Calculated properties

According to HSEsol, Ba2Mg4NiPt [Pm] has a density of electronic states g(E) within roughly 0.4 eV on either side of the Fermi level of 0.476 states/eV per atom.
At the PBEsol level, AlSnO3 [P-31m, No. 162] (remark: without LO-TO splitting) shows a top zone-centre optical mode of 737 cm^-1.
According to LDA, In3AuAl3Ge2 [P-62m] (remark: doubtful) has a density of electronic states g(E) within roughly 0.2 eV on either side of the Fermi level of 0.375 states/eV per atom.
According to PBEsol, ordered BaZnSe1.5S0.5 [C2/m, No. 12] has a formation enthalpy of -1.3 eV atom⁻¹.